r²SCAN run on Ca1 F5 Sb1 (P2_1/c) finished: rms displacement u_rms of Ca along [100] at T = 298 K = 0.117 Å, rms displacement u_rms of Ca along [010] at T = 298 K = 0.120 Å, rms displacement of Ca along c at 298 K = 0.101 Å, rms displacement u_rms of Sb along [100] at T = 298 K = 0.114 Å, rms displacement u_rms of Sb along [010] at T = 298 K = 0.097 Å, rms displacement of Sb along c at 298 K = 0.097 Å